Calculated properties

Compound	Space group	Case	Method	Result
Zr4N	P2/m	spin-orbit: if heavy	DFT-r2SCAN	ρ_ph(300 K) along the best-conducting direction (r2SCAN, SOC-corrected where applicable) 54.47 μΩ cm; resistivity anisotropy ρ_max/ρ_min (r2SCAN, with any spin-orbit correction) 2.14; electron-phonon resistivity at 77 K in the Ziman approximation 11.13 μΩ cm; temperature coefficient of the phonon-limited resistivity at 300 K (r2SCAN, with any spin-orbit correction) 0.374 % per K; electron transport relaxation time τ_tr at 300 K (Drude model, r2SCAN, incl. any SOC correction) 10.3 fs; ħω_p (r2SCAN, incl. any SOC correction) 2.50 eV
NiY5S4	C2/m	-	DFT-r2SCAN	ρ_ph(300 K) along the best-conducting direction (r2SCAN, SOC-corrected where applicable) 64.80 μΩ cm